Simulation summary

formula  space group  system  functional  result
InZnLaSr  F-43m  on the lattice of CaLaZnIn  WC  D(E) averaged from about 0.2 eV below to about 0.2 eV above E_F 0.752 states/eV per atom; mean magnitude of the group velocity on the Fermi surface 2.936 10⁵ m/s
Cu2LaSrAs2  P-3m1  on the lattice of SrLaPt2As2  DFT (PBEsol)  D(E) averaged from about 0.2 eV below to about 0.2 eV above E_F 0.360 states/eV per atom; ħω_p (directional average) 2.483 eV; in-plane Drude plasma frequency 2.946 eV; unscreened plasma frequency along c 1.070 eV; direction-averaged resistivity scaling figure of merit (ρ_0λ) 30.44 10⁻¹⁶ Ω m²; ρ_0λ within the basal plane 22.07 10⁻¹⁶ Ω m²
Ta2Nb5  R-3m  -  DFT (PBEsol)  D(E) averaged from about 0.2 eV below to about 0.2 eV above E_F 1.437 states/eV per atom; shear modulus (VRH average) 44.48 GPa; modulus of elasticity (Hill average) 123.8 GPa; c11 247.4 GPa; c12 152.0 GPa; c13 169.0 GPa
Cu2Ru2YC  P4/mmm  -  r²SCAN+SOC  D(E) averaged from about 0.2 eV below to about 0.2 eV above E_F 0.661 states/eV per atom